Within HSEsol, Al3BeAs3S (space group Pmn21, #31) is found to have an εs of 9.8.

Within r2SCAN, the (010) face of Sc2O3 (space group Amm2, #38) is found to have a surface energy γ of 0.96 J m⁻².

Within r2SCAN+rVV10, the (1-10) face of MoLiOBrF4 (space group P1, #1) is found to have a surface energy γ of 0.24 J m⁻².

Pd2HoB2C (space group I4/mmm, #139) was studied in r2SCAN, where its crystallographic density Dx equals 9.06 g/cm^3, its energy relative to competing phases equals 91 meV per atom and its electronic DOS g(EF) equals 0.46 per eV per atom.

Within AMSET without the carriers' screening of phonons (r2SCAN's bands fitted to HSE06's, with spin-orbit coupling), ordered Co2Sn1.5Ge1.5Te3 (space group R-3, #148) (temperature: 300, bands: hse06, carriers: electrons, doping: 19) is found to have a S (AMSET, ne = 10¹⁹ cm⁻³, T = 300 K) of -471 μV K⁻¹, a (S²σ)_max (n-type, T = 300 K, AMSET) of 39.4 μW/(cm K²), a peak n-type thermoelectric power factor S²σ at 300 K along the most favorable axis, from AMSET of 47.7 μW/(cm K²), an AMSET peak σS² along the most favourable axis divided by σS² along the least favourable axis at equal n-type doping and 300 K of 1.4 and a ZT at optimal n-type doping (T = 300 K, assumed κL) of 0.81.

Within Boltzmann equation in r2SCAN+rVV10, with Be's mass set to 130, Ga2BeGeP4 (space group I-42m, #121) (temperature: 300, mass of: Be, mass: 130.0) is found to have a κl,avg (300 K, BTE, r2SCAN, mass of one element modified) of 40.21 W/m-K, a largest principal value of the r2SCAN BTE lattice thermal conductivity tensor at 300 K with the mass of one element artificially altered of 40.60 W/m-K, a lowest directional κL at 300 K (r2SCAN, phonon BTE, mass of one element altered) of 39.44 W/m-K, a ratio of κph along the most conductive direction to that along the least conductive at 300 K with one element assigned a different mass (Boltzmann transport, r²SCAN meta-GGA) of 1.03, an orientationally averaged lattice thermal conductivity κl at 300 K with monoisotopic elements and mass substitution on one species (Peierls–Boltzmann equation, r2SCAN) of 41.91 W/m-K and an average frequency-normalised phonon broadening at 300 K from Boltzmann transport in r2SCAN with a modified mass for one element of 0.32 %.

Within r2SCAN, In2Ti (space group P6/mmm, #191) is found to have a spin polarization of the current (negative for minority spin) of -52 %, a minimum plasma frequency over all directions of 3.71 eV, a max. eigenvalue of the ωp tensor of 4.85 eV, a ρλ figure of merit of 15.9 10⁻¹⁶ Ω m², a product of bulk resistivity and mean free path along the most favourable axis of 11.6 10⁻¹⁶ Ω m² and a ρ × λ (worst-case axis) of 19.6 10⁻¹⁶ Ω m².

HfPd2S6 (space group R-3m, #166) (start: r²SCAN, carriers: electrons) was studied in G0W0 from r2SCAN, where its G0W0 electron effective mass along the lightest direction equals 0.46 m_0, its me* (G0W0, heaviest direction) equals 1.22 m_0, its assured electron density-of-states effective mass (G0W0) equals 2.08 m_0, its Nv*K* (electrons, G_0W_0) equals 7.1 and its assured G₀W₀ conduction-band complexity factor equals 6.9.

VNb2Ge2 (space group P4/mbm, #127) was studied in r2SCAN, where its atomic volume equals 16.0 A^3/atom.

Within HSE06+D3, GeSbTe3 (space group R-3, #148) is found to have a magnetic moment per atom of 0.00 μB/atom.

Ga2Al2Hf3Sn2O16 (space group C2/m) was studied in PBEsol, where its incompressibility equals 175 GPa.

La4Ir6O19 (space group I23) (no spin) was studied in r2SCAN, where its crystallographic density Dx equals 8.95 g/cm^3, its cohesive energy Ec equals 5.77 eV atom⁻¹ and its electronic DOS g(EF) equals 0.569 per eV per atom.

ordered InAs0.875P0.125 (space group F-43m, #216) was studied in G0W0 from r2SCAN, where its hole Fermi-surface complexity factor from one-shot GW equals 1.7, its G₀W₀ quasiparticle hole mass in the direction of smallest mass equals 0.44 m_0, its maximum directional hole effective mass (G₀W₀) equals 0.44 m_0, its assured hole complexity factor (G0W0) equals 1.7 and its assured hole DOS mass mdh from single-shot GW equals 0.62 m_0.

NH4AlGeO4 (space group Cc, #9) was studied in r2SCAN, where its formation energy equals -1.53 eV atom⁻¹.

Within Meep, on r2SCAN with the gap of HSE06, Nb3La3Sr2O14 (space group C2, #5) is found to have an extinction ratio of the wire grid at 193 nm of 52.0 dB and a 193 nm transmittance as a wire-grid polarizer of 28 %.

V2O4F (space group C2/m, #12) was studied in r2SCAN+U+rVV10, where its formation energy equals -2.32 eV atom⁻¹.